{"formula": "Mg3Pt7", "sg": "C2/m, no. 12", "xc": "PBEsol", "Debye temperature derived from elastic moduli [K]": 305.0}
{"formula": "PbCdOCl2", "sg": "P21/c, no. 14", "xc": "PBEsol", "Debye temperature derived from elastic moduli [K]": 170.1}
{"formula": "CuBiO2", "sg": "C2/m, no. 12", "xc": "PBEsol", "Debye temperature derived from elastic moduli [K]": 198.2}
{"formula": "Ba5Mg", "sg": "C2/m", "xc": "PBEsol", "Debye temperature derived from elastic moduli [K]": 118.5}
{"formula": "Zn4SSe2Te", "sg": "Amm2", "xc": "PET-OMAD-S (machine-learned potential)", "Debye temperature derived from elastic moduli [K]": 262.8}
{"formula": "Mg2Ge2P3Sb", "sg": "C2, no. 5", "xc": "SevenNet-l3i5 (machine-learned potential)", "Debye temperature derived from elastic moduli [K]": 279.2}
{"formula": "Hf5TaC6", "sg": "C2/m, no. 12", "xc": "PBEsol", "Debye temperature derived from elastic moduli [K]": 565.9}
{"formula": "Hf5Se8", "sg": "C2/m, no. 12", "xc": "MACE-MPA-0 (machine-learned potential)", "Debye temperature derived from elastic moduli [K]": 226.0}
{"formula": "Nb2Mo3Si10", "sg": "Fmmm, no. 69", "xc": "PBEsol", "Debye temperature derived from elastic moduli [K]": 707.6}
{"formula": "CaAlAsO", "sg": "P63mc, no. 186", "xc": "PBEsol", "Debye temperature derived from elastic moduli [K]": 434.2}
{"formula": "Li3Ag2Cu", "sg": "Amm2, no. 38", "xc": "PET-MAD-S 1.6 (machine-learned potential)", "Debye temperature derived from elastic moduli [K]": 269.3}
{"formula": "Ag2HgGeO2Te2", "sg": "C2", "xc": "r2SCAN", "Debye temperature derived from elastic moduli [K]": 168.6}
{"formula": "CaMgCu", "sg": "Pbcm, no. 57", "xc": "PBEsol", "Debye temperature derived from elastic moduli [K]": 310.5}
{"formula": "InGa4AlSb6", "sg": "Cm, no. 8", "xc": "PET-MAD-S 1.6 (machine-learned potential)", "Debye temperature derived from elastic moduli [K]": 243.5}
{"formula": "NdRu2CP", "sg": "Cmcm, no. 63", "xc": "PET-OMat-S (machine-learned potential)", "Debye temperature derived from elastic moduli [K]": 406.5}
{"formula": "Sn2NiF6", "sg": "P-3, no. 147", "xc": "PBEsol", "Debye temperature derived from elastic moduli [K]": 239.5}
{"formula": "AuAg2Sn", "sg": "I-4m2, no. 119", "xc": "PBEsol", "Debye temperature derived from elastic moduli [K]": 169.1}
{"formula": "CaSn2S3", "sg": "I4/mmm", "xc": "optB88-vdW", "Debye temperature derived from elastic moduli [K]": 318.8}
{"formula": "CaAgCu2Ni2", "sg": "Imm2, no. 44", "xc": "HSE06", "Debye temperature derived from elastic moduli [K]": 336.0}
{"formula": "GaSiO3", "sg": "P-31m, no. 162", "xc": "PBEsol", "Debye temperature derived from elastic moduli [K]": 618.5}
{"formula": "GaAlSb2", "sg": "Pmn21, no. 31", "xc": "PET-OMat-S (machine-learned potential)", "Debye temperature derived from elastic moduli [K]": 258.8}
{"formula": "Rb2MgCl2Br2", "sg": "I4/mmm, no. 139", "xc": "PBEsol", "Debye temperature derived from elastic moduli [K]": 182.4}
{"formula": "Sc6Cu5Zn", "sg": "Cmmm, no. 65", "xc": "PBEsol", "Debye temperature derived from elastic moduli [K]": 373.9}
{"formula": "Ta4V4Fe3Co", "sg": "P4/nbm, no. 125", "xc": "MACE-MPA-0 (machine-learned potential)", "Debye temperature derived from elastic moduli [K]": 312.9}